Computed values

Crystal; Symmetry; System; Theory; Remark; Result; experimental value
hexagonal lithium peroxide; No. 189; at 9 GPa; r²SCAN; -; "unit-cell parameter a 5.136 angstrom; unit-cell parameter c 3.848 angstrom; ρ 2.600 g/cm³; average nearest-neighbor distance 1.736 angstrom; shortest center-to-vertex distance in the O coordination polyhedron 1.496 angstrom; distance from O to its farthest first-shell neighbor 1.511 angstrom"; LiO (P63/mmc) at ambient pressure: density = 2.297 g/cm³
cubic PtPd₆Ag; No. 225; -; WC; -; density of states N(E) averaged over approximately EF ± 0.2 eV 1.504 states/eV per atom; -
PbAs2S4; R-3m; -; rVV10; -; "hole effective mass mh* harmonically averaged over directions 1.083 mₑ; G_Hill 20.81 GPa; Young's modulus (Voigt–Reuss–Hill average) 54.02 GPa; single-crystal elastic constant C11 84.55 GPa; single-crystal elastic constant C12 48.10 GPa"; -
Ba2La4SO7; R3m; -; r²SCAN; without LO-TO splitting; top zone-centre optical mode 464 1/cm; -
ScAuAg; I4mm; -1% uniaxial strain along [110]; LDA; -; average volume per atom 17.3 Å^3/atom; -
Sr2Ni2In3Sn3; C2; -; r²SCAN; -; "density of states N(E) averaged over approximately EF ± 0.4 eV 0.406 states/eV per atom; highest Gamma-point phonon wavenumber of the calculated cell 227.6 1/cm; ΔE_mix vs. I4mm SrNiSn₃ and I4mm SrNiIn₃ -18.44 meV per atom"; -
WPtCu; P4/nmm; -; GAM; -; heat of formation -0.08 eV atom⁻¹; -
monoclinic TlCdFBr₂; No. 11; -; r²SCAN; -; "relative permittivity εr (electronic contribution, averaged over directions) 3.808; zero-frequency electronic refractive index (directional average) 1.951"; -
tetragonal ZnRu₂B₂; No. 127; -; PBEsol; -; density of states N(E) averaged over approximately EF ± 0.2 eV 0.368 states/eV per atom; -
YSeF; P63mc; on the lattice of BiSeF; DD-r2SCANH; -; calculated band gap Eg 4.26 eV; -
orthorhombic Ga₄PNSb₂; No. 38; -; HSE06; -; calculated band gap Eg 0.00 eV; -
cubic VPt₃; No. 221; -1% uniaxial strain along [111]; PET-OMat-S (machine-learned potential); -; frequency of the lowest Γ-point optical mode (negative values denote imaginary frequencies) 104.8 1/cm; -
tetragonal Pd₄CuGaP; No. 123; -; r2SCAN-L; -; average volume per atom 14.7 Å^3/atom; -
orthorhombic TaMoRu₂Au₂; No. 38; -; PBEsol; -; average volume per atom 15.7 Å^3/atom; -
monoclinic KSnFI₂; No. 11; +3% biaxial strain in the (001) plane; r2SCAN+D3(BJ); -; "E_strain 4.703 meV per atom; mean in-plane stress σ∥ (positive = tensile) 0.746 GPa"; -
hexagonal Na₂AuCuTe₂; No. 187; -; PBEsol; -; average volume per atom 25.0 Å^3/atom; -